At the PBEsol on HSE06 geometries level, an interstitial molybdenum atom (Mo<sub>i</sub>) in GaN (charge +3, spin 3/2, about Cs symmetry, nucleus: Ga with 4 N at 1.91 to 2.02 Å, 2.81 Å from the atom with the most spin) (remark: the sign means little, as η is near 1) shows a C<sub>Q</sub>(⁶⁹Ga) of 26.0 MHz.